| crystal | symmetry | system | functional | energy of substitution [eV] |
|---|---|---|---|---|
| ScCd₃InO₆ | R3m, #160 | Zn_Cd center (site 2 of 3), 1/12 substitution | PBEsol | -0.87 |
| Ti3MoRuCo | P4mm | Fe substituting for Mo, 1 in 4 | PET-OMat-S (machine-learned potential) | -0.52 |
| Sr2Ir3AgSn4 | P-4m2 | Cd substituting for Ag, 1 in 4 | PBEsol | 0.25 |
| magnesium heptaboride | C2/m, #12 | Pb_B center (site 2 of 5), 1/56 substitution | HSE06 | 7.35 |